Simulation summary

Formula, Symmetry, Functional, "Electrons per atom (filled shells, Co 3d)", "Band centre from the valence band top (filled shells, Co 3d) [eV]", "Electrons per atom (filled shells, Si 3p)", "Band centre from the valence band top (filled shells, Si 3p) [eV]", "Electrons per atom (filled shells, P 3p)", "Band centre from the valence band top (filled shells, P 3p) [eV]"
Co2O14P4Si, "C2/c, No. 15", r2SCAN+U, 7.2, -2.26, 0.9, -7.64, 1.1, -6.59